Calculated properties

- monoclinic HfO2 (space group P21/c), C on O's site, on the O site with 4 Hf neighbours at a mean 2.20 Å, net spin 0 μB at charge 0 and 1 μB at charge -1: DFT-HSE06 (remark: one charge is never the lowest (negative U); a lower electronic state was found; such values missed their lab check) E_rel (q = 0, from the q = -1 geometry) 1.98 eV
- ZnGaInO4 (space group P2/m), Zn vacancy adjacent to a H interstitial, no cation disorder, net spin moment per supercell 1 μB in charge state +2 and 0 μB in charge state +1: DFT-HSE06 (remark: such values missed their lab check) E_rel (q = +2, from the q = +1 geometry) 0.73 eV, dimensionless Huang–Rhys coupling constant S for the defect relaxing in charge state +2 from its charge +1 geometry 22, effective phonon energy ħΩ in charge state +2, along the +2/+1 configuration coordinate 26 meV, E_rel (q = +1, from the q = +2 geometry) 1.15 eV, dimensionless Huang–Rhys coupling constant S for the defect relaxing in charge state +1 from its charge +2 geometry 32, effective phonon energy ħΩ in charge state +1, along the +2/+1 configuration coordinate 31 meV
- wurtzite GaN, Ag-on-Ga substitution, μ_tot(q = +1) = 3 μB, μ_tot(q = 0) = 2 μB: HISS (remark: such values missed their lab check) E_rel (q = +1, from the q = 0 geometry) 0.40 eV, dimensionless Huang–Rhys coupling constant S for the defect relaxing in charge state +1 from its charge 0 geometry 9.3, effective phonon energy ħΩ in charge state +1, along the +1/0 configuration coordinate 34 meV, E_rel (q = 0, from the q = +1 geometry) 0.42 eV, dimensionless Huang–Rhys coupling constant S for the defect relaxing in charge state 0 from its charge +1 geometry 9.3, effective phonon energy ħΩ in charge state 0, along the +1/0 configuration coordinate 36 meV
- 4H-SiC, Cr-on-Si substitution, at a cubic (k) Si lattice site, total spin moment 3 μB in the -1 charge state and 4 μB in the -2 charge state: DFT-HSE06 (remark: such values missed their lab check) E_rel (q = -1, from the q = -2 geometry) 0.34 eV, dimensionless Huang–Rhys coupling constant S for the defect relaxing in charge state -1 from its charge -2 geometry 4.2, effective phonon energy ħΩ in charge state -1, along the -1/-2 configuration coordinate 72 meV, E_rel (q = -2, from the q = -1 geometry) 0.33 eV, dimensionless Huang–Rhys coupling constant S for the defect relaxing in charge state -2 from its charge -1 geometry 4.2, effective phonon energy ħΩ in charge state -2, along the -1/-2 configuration coordinate 70 meV
- α-quartz SiO2 (space group P3221), native Si interstitial, total magnetic moment 0 μB for q = +4 and 1 μB for q = +3, metastable configuration at q = +3: HISS (remark: one charge is never the lowest (negative U); an unsure charge correction; from an extrapolated curve; such values missed their lab check) E_rel (q = +3, from the q = +4 geometry) 3.72 eV
- diamond cubic Si (space group Fd-3m), interstitial Ti, net spin 3 μB at charge +1 and 2 μB at charge 0: DD-r2SCAN (remark: this level is far from its measurements; such values missed their lab check) E_rel (q = +1, from the q = 0 geometry) 0.05 eV, dimensionless Huang–Rhys coupling constant S for the defect relaxing in charge state +1 from its charge 0 geometry 1.5, effective phonon energy ħΩ in charge state +1, along the +1/0 configuration coordinate 29 meV, E_rel (q = 0, from the q = +1 geometry) 0.04 eV, dimensionless Huang–Rhys coupling constant S for the defect relaxing in charge state 0 from its charge +1 geometry 1.4, effective phonon energy ħΩ in charge state 0, along the +1/0 configuration coordinate 28 meV
- β-Si3N4, Mn-on-Si substitution, μ_tot(q = +1) = 2 μB, μ_tot(q = 0) = 3 μB: DFT-HSE06 (remark: such values missed their lab check) E_rel (q = +1, from the q = 0 geometry) 0.74 eV, dimensionless Huang–Rhys coupling constant S for the defect relaxing in charge state +1 from its charge 0 geometry 10, effective phonon energy ħΩ in charge state +1, along the +1/0 configuration coordinate 63 meV, E_rel (q = 0, from the q = +1 geometry) 0.84 eV, dimensionless Huang–Rhys coupling constant S for the defect relaxing in charge state 0 from its charge +1 geometry 11, effective phonon energy ħΩ in charge state 0, along the +1/0 configuration coordinate 65 meV
- alpha-Al2O3 (space group R-3c), Pd-on-Al substitution, μ_tot(q = 0) = 1 μB, μ_tot(q = -1) = 2 μB: DFT-r2SCAN (remark: such values missed their lab check) E_rel (q = 0, from the q = -1 geometry) 1.24 eV, dimensionless Huang–Rhys coupling constant S for the defect relaxing in charge state 0 from its charge -1 geometry 19, effective phonon energy ħΩ in charge state 0, along the 0/-1 configuration coordinate 56 meV, E_rel (q = -1, from the q = 0 geometry) 1.37 eV, dimensionless Huang–Rhys coupling constant S for the defect relaxing in charge state -1 from its charge 0 geometry 21, effective phonon energy ħΩ in charge state -1, along the 0/-1 configuration coordinate 55 meV